Computed values

(1̄11) surface of monoclinic HfO₂, hydroxylated with 2.3 terminal and 2.3 bridging OH per nm², reaction O-AlMe2* + H2O → O-AlMe(OH)* + CH4 (co-reactant's ligand exchange; following O-H* + AlMe3 → O-AlMe2* + CH4; the grafted Al is bonded to one O and one OH of the surface), lateral cell size 1.31 nm² by r2SCAN+rVV10 -> H-C distance at the transition state (a bond that the reaction forms) 1.34 Å, Al-O distance at the transition state (a bond that the reaction forms) 3.07 Å, O-H distance at the transition state (a bond that the reaction breaks) 1.29 Å, Al-C distance at the transition state (a bond that the reaction breaks) 2.15 Å, Hf-C distance at the transition state (a bond that the reaction breaks) 3.96 Å, lower bound on the transition state's imaginary frequency 937 cm-1